crystal  symmetry  method  volume [Å³ per atom]
Ca3O5Zn2  Cmc21, #36  r2SCAN  13.1
CrGeRh  P-62m, #189  r2SCAN  14.8